First-principles data

Task: estimate the r²SCAN result for a Zn atom (bonded to 5 O at 1.91 to 2.34 Å) in amorphous InGaZnO4 (defect-free, quenched sample 6) (remark: such values missed their lab check; a learned potential made the glass).
Answer: QCC C_Q for Zn-67 28.9 MHz and EFG asymmetry parameter η 0.53